Simulation summary

Crystal & Space group & System & Method & WF [eV] \\
\hline
YIrGe(110) & #62 & 3.6 Å thin film & DFT (PBEsol) & 3.64 \\
V$_4$Al$_5$(001) & #139 & 7.1 Å thin film & v2-sregTM & 4.47 \\
L12 PtNi$_3$(111) & - & 4.2 Å thin film & DFT (PBEsol) & 5.32 \\
SrIn$_2$Bi & - & (100) thin film, ~10 Å thick, indexed on the ordered crystal's axes, outermost In replaced by Tl & HISS+SOC & 3.09 \\